First-principles data

[DFT (r2SCAN)] ordered Ta0.2Nb0.8 (space group No. 87): volume = 18.0 Å³ per atom